- monoclinic ordered ZnS0.5Se0.5 [Cm], uniaxial strain ε = -1% along [100]: MS2 conduction-band effective mass 0.16 m_e
- ScInAl2O6 [P-3m1]: LDA conduction-band effective mass 0.47 m_e
- BaAgPO4 [P-421m]: vdW-DF-C09 (remark: doubtful: it relaxed to a cell whose proportions differ from the given one's by over 8%) conduction-band effective mass 0.50 m_e
- delafossite CuLaO2 [R-3m], (11-20) biaxial strain, ε_∥ = +3%, ε_⊥ = 0: HSE06 conduction-band effective mass 0.77 m_e
- C7Cl5N [Pc]: HSE06+D3 (remark: doubtful) conduction-band effective mass 3.21 m_e
- monoclinic Al2B2PAs3 [Cm]: r2SCAN conduction-band effective mass 0.28 m_e
- tetragonal BiPbSe2F [P4/nmm]: PBEsol conduction-band effective mass 0.19 m_e
- tetragonal carbon bisulfide (CS2) [P42/mnm], under 1 GPa: HISS conduction-band effective mass 0.84 m_e
- CaN6 [Fddd], -3.6% biaxial strain in the (100) plane, other dimensions held: SCAN conduction-band effective mass 0.81 m_e
- tetragonal TaSrNO2 [P4mm]: HISS+SOC conduction-band effective mass 0.51 m_e
- rhombohedral ordered Hf0.75Ti0.25O2 [R-3m], under 12 GPa: r2SCAN conduction-band effective mass 2.50 m_e
- tetragonal Al2BiLuO6 [P4/mmm]: r2SCAN conduction-band effective mass 0.42 m_e
- rhombohedral LaClAt2 [R3m], +3% (0001) biaxial strain: HSE06+D3 conduction-band effective mass 0.80 m_e
- monoclinic C6H5NO3 [P21/m], under 1 GPa: r2SCAN+D3(BJ) conduction-band effective mass 1.95 m_e
- tetragonal CHN [I4mm], under 4 GPa: r2SCAN+D3(BJ) conduction-band effective mass 1.08 m_e
- triclinic C5H4N2O3S2 [P-1], -1.2% (001) biaxial strain: rVV10 (remark: doubtful: the cell isn't fully relaxed) conduction-band effective mass 2.35 m_e